{"formula": "InGaZnO4 in the amorphous state", "case": "O atom (bonded to 2 Ga; to 1 In and 2 Ga without the defect; 3.15 Å from the defect) at an O vacancy (charge +2; the missing O was bonded to 2 Ga and 1 Zn; nearest metals Zn at 1.9 Å, Ga at 2.1 Å, Ga at 2.7 Å, In at 3.6 Å and Ga at 3.8 Å)", "xc": "r2SCAN", "remark": "such values missed their lab check; a learned potential made the glass; includes a lasting rearrangement of the glass", "quadrupole coupling C_Q of ¹⁷O [MHz]": 5.43, "field-gradient asymmetry η": 0.86}